Computed values

PET-OMAD-S+D3(BJ) (machine-learned potential) run on InGaAl2Sb4 [P1], P1 order with 50% unlike pairs finished: energy relative to the Cm order with 46% unlike pairs = 0.993 meV/atom